Calculated properties

BiF6HgNa in P3, neutral H interstitial, cell size N_atoms = 27 / PBEsol+D3 / net spin moment of the cell: 1 μB / largest spin moment on one atom: 0.359 μB